DFT results

CrMn2Tl3Se6 [C2/m, no. 12] / r2SCAN / magnetic moment: 0.93 μB/atom